First-principles data

[LDA on r2SCAN+rVV10 geometries] a free-standing (110) film of 16 cation layers cut from monoclinic (P21/c) HfO2, bare (remark: not checked against measurements): surface energy γ (mean of both faces) = 1.7 J/m^2, total energy relative to the bulk m-phase (P21/c) = 254.1 meV per cation, size of the vacuum-level shift from one face to the other = 0.00 eV
[rev-vdW-DF2] CH₂CN_ads on molybdenum (110): smallest bond length between C of the adsorbate and Mo of the surface = 2.17 Å, smallest bond length between N of the adsorbate and Mo of the surface = 2.06 Å, longest carbon-hydrogen bond length in the adsorbate = 1.10 Å, adsorbate C–C bond length = 1.44 Å, internal C-N bond length of the adsorbate = 1.39 Å
[DFT (r2SCAN)] amorphous indium gallium oxide with an atomic In:Ga ratio of 1:1, In atom (bonded to 5 O; 3.07 Å from the defect) at interstitial H (charge -1; as a hydroxyl; nearest metals Ga at 2.3 Å, In at 2.5 Å, In at 2.8 Å, In at 3.1 Å and In at 3.4 Å) (remark: not checked against measurements; a learned potential made the glass; metals trap two of the electrons, and in HSE06 such forms are almost never as stable as charge +1; includes a lasting rearrangement of the glass; without the cell's charged background, about 0.2 eV higher per unit of positive charge; with the core hole its sign may differ): In 1s BE shift (initial state only) vs. mean In BE of the defect-free film = 0.19 eV, In 1s binding energy shift without final-state effects, relative to the same atom in the absence of the defect = 0.18 eV
[r2SCAN+rVV10] Ce-doped polar orthorhombic Hf₀.₅Zr₀.₅O₂ (Pca2₁) with Ce on 6.25% of cation sites, uniform switching with polar-spacer interchange, (111) film, ε_biax = +3%, one quasirandom Hf₁₅Zr₁₅Ce₂O₆₄ cell: volume per cation site (TS) = 36.63 Å^3, theoretical electronic band gap (at the transition state) = 2.4 eV
[r2SCAN+rVV10] amorphous Si₃N₄ surface with 4.3 NH₂ nm⁻² and 4.3 NH nm⁻², reaction aniline → NHPh* + H* (by N-H scission, opening one of the surface's Si-N bonds), A = 1.16 nm² per cell (remark: not checked against measurements; its edge-sharing tetrahedra may be unusually reactive; one patch of a glass that a learned potential made; the slab has a lower form): ΔE_rxn (separated reactants → adsorbed products) = -0.73 eV
[r2SCAN on HSE06 geometries] zinc blende SiGe (F4̄3m, no. 216), vacancy on the silicon sublattice (VSi), an ordered alloy, charge -3, spin 1/2, about C2v symmetry, nucleus: Si with 4 Ge at 2.40 to 2.43 Å, 2.43 Å from the atom with the most spin, mean of 4 alike (remark: the isotropic part lacks core polarization): Si-29 contact hyperfine constant = -3.70 MHz, ²⁹Si anisotropic HFCC A_aniso (A∥ = A_iso + 2A_aniso) = -1.44 MHz
[r2SCAN+rVV10] ZrN(100)-supported Ru_2 cluster (bare support), unreacted on the surface (remark: this method missed its lab check; the program warned about an electronic state): energy of the heaped or upright form less the flat-lying form = 2.10 eV
[DFT (r2SCAN)] ZnS in the wurtzite structure, no applied stress or strain (remark: not checked against measurements): static dielectric tensor component ε11 = ε22 at constant strain (3 ∥ c) = 8.24, static dielectric tensor component ε33 at fixed strain = 8.76, ordinary component of the high-frequency dielectric tensor, E ⊥ c = 5.35, ion-clamped dielectric constant parallel to c = 5.46
[PBEsol ΔSCF on r2SCAN geometries] AlN, vacancy on the nitrogen sublattice adjacent to carbon incorporated on the nitrogen sublattice (VN–CN), charge 0, atom: N with 4 Al at 1.88 to 1.91 Å, 3.1 Å from the defect (remark: such values missed their lab check): N 1s core-electron binding energy shift (ΔCEBE) relative to the pristine lattice = 0.12 eV
[r2SCAN+rVV10] cation-codoped polar orthorhombic ZrO₂ containing Sc (3.12% of cation sites) and Ta (3.12% of cation sites), zero stress, one Zr₃₀ScTaO₆₄ SQS supercell, coherent switching path through the t-phase: volume per cation site (TS) = 33.87 Å^3, theoretical electronic band gap (at the transition state) = 4.4 eV
[r2SCAN on r2SCAN+rVV10 geometries] Ta₂O₅ (amorphous), reaction Ta-O + H2O → Ta-OH + H-O of one molecule with one Ta-O bond, bond selected as typical, Ta–O distance 2.07 Å, first shell of 6 O for the attacked Ta and 3 Ta for the leaving O, Ta–O–Ta angles involving the bond 106°, 106° (remark: the same calculation in r2SCAN+rVV10 missed its lab check on reaction energies; a learned potential made the glass; other bonds change too; the search is unsure in glasses with a metal; the attacked bond doesn't fully break): reaction energy relative to the gas-phase molecule and the pristine glass (negative = exothermic) = 0.67 eV
[r2SCAN+rVV10] α-cristobalite SiO₂(101) at a hydroxyl coverage of 4.9 nm⁻² (one OH per silanol Si), reaction O-SiH2(NEt2)* + NH2 → O-SiH2(NEtCHMe)* + NH3 (hydrogen abstraction by a radical; following O-H* + SiH2(NEt2)2 → O-SiH2(NEt2)* + HNEt2; the grafted Si is bonded to one O of the surface), in-plane supercell area of 1.63 nm² (remark: not checked against measurements): energy of the separated products relative to the separated reactants = -0.69 eV, E(adsorbed products before desorption) − E(separated reactants) = -0.85 eV, energy of desorption of the volatile reaction product = 0.16 eV